Computed values

Formula, Space group, System, Functional, Remark, Result
fluorinated monoclinic HfO2(-111) surface (18.3 F/nm²), -, "surface Hf atom (bonded to 4 F and 4 O; 2.2 Å below the adsorbate-free surface's top heavy atom) beside intact adsorbed Mo(CO)6, surface concentration Γ = 0.76 nm⁻²", r2SCAN on r2SCAN+rVV10 geometries, "the surface is metastable, as it has a lower form; a bond of the surface opens; less sure, as electrons probably drifted into a level that the hole pulls down", q_Bader(Hf) with the core hole (hole charge included) 2.89 e
"initially bare Al(111), after adsorbing 3.6 N per nm²", -, 0.83 nm² cell, r2SCAN+rVV10, "a rebuilt layer, which a real surface needn't reach; from a provisional projection", "arithmetic mean of the N-Al ICOHP over added N atoms bonded to 3 Al -6.48 eV; avg. N-Al bond order from ICOBI, added N on 3 Al 0.78"
CH3 on Br-precovered Mo(110) (6.2 Br/nm²), -, periodic surface cell of 1.12 square nanometres, rev-vdW-DF2, -, smallest bond length between C of the adsorbate and Mo of the surface 2.26 Å; largest C-H bond length inside the adsorbate 1.12 Å
amorphous form of Ga2O3, -, "Ga atom (bonded to 5 O; 3.94 Å from the defect) at an O vacancy (charge 0; the missing O was bonded to 3 Ga; nearest metals Ga at 1.3 Å, Ga at 1.7 Å, Ga at 2.4 Å, Ga at 3.3 Å and Ga at 3.7 Å)", DFT (r2SCAN), not checked against measurements; a learned potential made the glass; with the core hole its sign may differ, Ga 1s BE shift (initial state only) vs. mean Ga BE of the defect-free film -0.07 eV; initial-state ΔBE(Ga 1s) vs. the same atom without the defect 0.10 eV
gas-phase ion-pair formation e⁻ + Si(SiMe3)Cl2 → SiCl2⁻ + SiMe3⁺ + e⁻, -, -, r2SCAN-D4//ωB97X-D3(BJ), not checked against measurements, thermodynamic threshold energy at 0 K 6.87 eV
α-Al2O3, -, "point defect N_{O}, charge 0, spin 1/2, about C2 symmetry, nucleus: Al with 5 O at 1.86 to 2.00 Å and 1 N at 1.89 Å, 1.89 Å from the atom with the most spin, mean of 2 alike", hybrid DFT (HSE06), -, quadrupole coupling constant C_Q(²⁷Al) -5.78 MHz; asymmetry parameter η 0.42; Voronoi spin population of the atom 0.003 electrons; s-orbital spin population in the atom's PAW sphere -0.002 electrons; p-projected spin magnetization within the atom's PAW sphere -0.003 electrons; d contribution to the site's PAW-sphere spin magnetisation 0.002 electrons
gaseous Cr(PF3)3, -, name: tris(trifluorophosphine)chromium, ωB97M-V//ωB97X-D3(BJ), a ground state's spin is unsure, P 3p character of the excess-electron orbital in the relaxed anion 56 %; F 2p character of the excess-electron orbital in the relaxed anion 10 %; contribution from outside the free atoms' occupied shells to the extra electron's orbital in the optimised anion 29 %; RMS radius of the excess-electron orbital in the relaxed anion 2.3 Å
CuAu-ordered GaAlAs2, P-4m2, "interstitial Ta, an ordered alloy", r2SCAN with HSE06 band edges, "a lower state may be missing; spin-orbit coupling matters here, and is left out; less sure for a partly filled d or f shell; a charge may not be stable", (0/−) acceptor level above the valence band 1.81 eV; (0/−) acceptor level below the conduction band 0.04 eV
α-cristobalite SiO2(101) surface with 4.9 single silanol groups per nm², -, "Hf atom (in ClH2HfO2; bonded to 2 O and Cl, and to 2 O of the surface) of the adsorbed product of the step O-HfCl2(OH)* + H2O → O-HfCl(OH)2* + HCl (earlier: HfCl4 binds at O-H and loses Cl as HCl, then H2O replaces the grafted group's Cl with OH, releasing HCl), surface concentration Γ = 0.61 nm⁻²", PBEsol ΔSCF on r2SCAN+rVV10 geometries, not checked against measurements; the product may have lower forms; less sure for a transition metal in a compound, Hf 4f7/2 core-level shift with respect to Hf bound to 4 Cl atoms in gaseous HfCl4 -1.14 eV
oxygen vacancy near the a-Al2O3/a-InGa3Zn2O8 interface, -, "mixed Ga/In/Zn coordination (1/2/1), 6.5 Å inside a-InGa3Zn2O8 from interface 2, E_F at the top of the a-InGa3Zn2O8 valence band, μ set by molecular O2", DFT (r2SCAN), one site in one model; not checked against measurements, formation energy (q = +1) 3.18 eV; formation energy (q = 0) 4.32 eV
inward H diffusion at stepped Ir(211), -, "H_ads → H_sub for the weakest-bound of 7 adatoms per cell (9.6 atoms nm⁻²), minimum-energy sites, subsurface site taken within the first 2.15 Å, coadsorbates staying on the surface", RPBE on rescaled rev-vdW-DF2 geometries, not checked against measurements, "effective barrier for the overall process, ZPE not included 1.31 eV"
4H-SiC, -, "point defect Zr_{Si}, polytype 4H, quasicubic silicon site, 1×10^20 charge-neutral defects per cm³, mean over all directions", PBEsol (partly with r2SCAN force constants) + T-matrix and Boltzmann transport, "the same calculation in r2SCAN missed its lab check; from a small supercell, whose images affect the defect strongly", phonon thermal conductivity k_ph at 300 K for a Casimir length of 20 nm 25.0 W/m-K; phonon thermal conductivity k_ph at 300 K for a Casimir length of 100 nm 51.9 W/m-K; phonon thermal conductivity k_ph at 300 K for a Casimir length of 1000 nm 82.5 W/m-K
reaction Ru(C6H6)(tmm)(g) + 11/2 O2(g) → Ru(s) + C6H6(g) + 4 CO2(g) + 3 H2O(g), -, tmm: trimethylenemethane, r2SCAN+rVV10//rev-vdW-DF2, "this method missed its lab check, putting depositions too far uphill", reaction energy (electronic) -24.38 eV; ΔG at 200 °C with each gas at 1 bar -25.14 eV; ΔG at 300 °C with each gas at 1 bar -25.33 eV; ΔG at 400 °C with each gas at 1 bar -25.52 eV
MoO2Cl2(a) + H(a) → MoO2Cl(a) + HCl(a) reaction on the Si-terminated (10-11) slab of hexagonal MoSi2, -, -, rev-vdW-DF2, "the saddle is only one stage's, and another may be higher; DFT didn't follow the whole path", stretched Mo-Cl bond length in the TS geometry (bond breaking) 3.28 Å; chlorine-hydrogen distance in the activated complex (bond being formed) 1.32 Å; TS imaginary mode frequency with a frozen slab (absolute value) 62 1/cm; q_Bader(ads) at the TS -1.97 e; change in forward activation energy on including zero-point energy -0.01 eV
gaseous acetonitrile (MeCN), -, "C atom (bonded to N and C), isolated gas-phase molecule", r2SCAN+rVV10, -, C-N bond distance 1.15 Å; bond distance R(C–C) 1.45 Å
O migration (outward) at RuAl(100) (Al termination), -, "from the preferred subsurface site in the top 2.15 Å to the preferred adsorption site, at 1.4 O atoms per nm²", RPBE on rescaled rev-vdW-DF2 geometries, not checked against measurements, "effective barrier for the overall process, ZPE not included 0.30 eV"